DFT results

[DFT-PBE] Al4 S2 Se1 Te1, 2D sheet (remark: doubtful): ionization potential (IP) = 5.40 eV
[DFT-PBE] Cl1 Sb1 Sn2 (space group R-3m, No. 166), O_Cl center, 1 in every 7 substituted: substitutional energy = -0.64 eV